Simulation summary

According to DFT-LDA, Mg6As3P (R-3m) has a hole mass (harmonic mean over directions) of 0.446 m_e.
At the r²SCAN level, ordered Cd0.5Zn0.5SnO3 (R3) shows a hole mass (harmonic mean over directions) of 2.645 m_e.
According to DFT-LDA, cubic BaTiO3 (Pm-3m) (remark: doubtful) has a hole mass (harmonic mean over directions) of 1.140 m_e.
According to GGA-PBEsol, CSi3O8 (Cmmm) has a hole mass (harmonic mean over directions) of 1.337 m_e, a shear modulus (Hill average) of 125.8 GPa, a Young's modulus (Hill average) of 322.6 GPa, a Poisson's ratio (Hill average) of 0.282 and a longitudinal speed of sound in a polycrystal of 10.01 km/s.
At the DFT-LDA level, Cs2Ag2TiSe4 (P42/mcm) (with the lattice vectors of Cs2Ag2TiS4) shows a hole mass (harmonic mean over directions) of 0.424 m_e.
At the PBEsol+D3(BJ) level, ZnSiN2 (R3m) shows a hole mass (harmonic mean over directions) of 0.598 m_e.
According to GGA-PBEsol, La2Zr2O7 pyrochlore (remark: doubtful) has a hole mass (harmonic mean over directions) of 0.801 m_e.
At the DFT-LDA level, Si2N2O (Cmc21) (biaxial ε∥ = -2.4%, (001) plane) (remark: doubtful) shows a hole mass (harmonic mean over directions) of 4.306 m_e.
At the r²SCAN level, CaCdZn6S8 (P-42m) shows a hole mass (harmonic mean over directions) of 0.561 m_e.
At the r²SCAN level, monoclinic K2SnBr6 (-1.5% (001) biaxial strain, out-of-plane dimension fixed) (remark: doubtful) shows a hole mass (harmonic mean over directions) of 3.149 m_e.
According to LAK, ordered In0.5Ga0.5P0.5As0.5 (P-4m2) (+1.5% (001) biaxial strain, out-of-plane dimension fixed) has a hole mass (harmonic mean over directions) of 0.143 m_e, an energy relative to the unstrained cell of 5.594 meV/atom and a mean in-plane stress, positive in tension of 2.283 GPa.
According to r²SCAN, K2PbBr6 (P4/mnc) (remark: doubtful) has a hole mass (harmonic mean over directions) of 1.321 m_e.
According to vdW-DF2, CdZn3O4 (Amm2) has a hole mass (harmonic mean over directions) of 0.264 m_e.
According to DFT-LDA, Sc4AsN3 (Cm) (remark: doubtful) has a hole mass (harmonic mean over directions) of 0.891 m_e.
At the r²SCAN level, ordered Cd0.75Zn0.25Se0.5Te0.5 (Cm) (-3% [001] uniaxial strain, lateral dimensions fixed) shows a hole mass (harmonic mean over directions) of 0.255 m_e and a uniaxial stress, positive in tension of -2.336 GPa.
According to GGA-PBE, barium monoferrite (BaFe2S4) (I4/m) has a hole mass (harmonic mean over directions) of 2.486 m_e and a largest spin moment on one atom of 2.595 μB.
At the vdW-DF level, PbHfN2 (P4/nmm) (with the lattice vectors of PbTiN2) shows a hole mass (harmonic mean over directions) of 0.253 m_e.
According to rev-vdW-DF2, InB7N8 (Amm2) (remark: doubtful) has a hole mass (harmonic mean over directions) of 1.104 m_e.
According to r2SCAN+rVV10, ordered Ga0.5Al0.5Sb (Cm) (+0.8% strain applied along the [001] axis) has a hole mass (harmonic mean over directions) of 0.169 m_e.
According to revTPSS, ordered AlP0.2As0.4Sb0.4 (R3m) has a hole mass (harmonic mean over directions) of 0.252 m_e.
According to revPBE, ordered Ge0.5Si0.5O2 (Cc) (biaxial ε∥ = -1.6%, (001) plane) (remark: doubtful) has a hole mass (harmonic mean over directions) of 4.059 m_e.
At the GGA-PBEsol level, ordered OsGe0.25Si0.75 (R3) (biaxial ε∥ = +3%, (11-20) plane) (remark: doubtful: the gap is so narrow that the bands may be inverted) shows a hole mass (harmonic mean over directions) of 0.775 m_e.
At the GFN1-xTB (tight binding) level, HfGeSi4N8 (I-4) (+1% strain applied along the [001] axis) (remark: doubtful) shows a hole mass (harmonic mean over directions) of 6.420 m_e.
According to DFT-LDA, ordered K0.5Na0.5Cl (P-3m1) (biaxial ε∥ = -0.75%, (0001) plane) has a hole mass (harmonic mean over directions) of 1.188 m_e, an energy relative to the unstrained cell of 0.651 meV/atom and a mean in-plane stress, positive in tension of -0.373 GPa.
According to GGA-PBE, Au2BiSbS4 (Cc) has a hole mass (harmonic mean over directions) of 0.668 m_e.
At the GGA-PBE level, Ba2ZrPbO6 (P4/mmm) (remark: doubtful: the gap is so narrow that the bands may be inverted) shows a hole mass (harmonic mean over directions) of 1.481 m_e.
At the r²SCAN level, ordered Sn0.25Ge0.25Si0.5O2 (Immm) (-1% strain applied along the [100] axis) shows a hole mass (harmonic mean over directions) of 1.340 m_e, an energy relative to the unstrained cell of 1.454 meV/atom and a uniaxial stress, positive in tension of -4.851 GPa.
According to AM05, In2Te5 (I4/m) has a hole mass (harmonic mean over directions) of 0.377 m_e.
According to TPSS, ordered CdSe0.25Te0.75 (R3m) has a hole mass (harmonic mean over directions) of 0.181 m_e.
According to WC, Ba2S3 (I41md) (+4.5% strain applied along the [001] axis) has a hole mass (harmonic mean over directions) of 1.345 m_e, an energy relative to the unstrained cell of 8.939 meV/atom and a uniaxial stress, positive in tension of 2.211 GPa.
According to PBEsol+D3(BJ), ordered ZnSn0.5Ge0.5O3 (R3) (+1.5% strain applied along the [0001] axis) (remark: doubtful) has a hole mass (harmonic mean over directions) of 2.246 m_e.
According to r²SCAN, NdOBr (Cmme) (remark: doubtful) has a hole mass (harmonic mean over directions) of 6.067 m_e.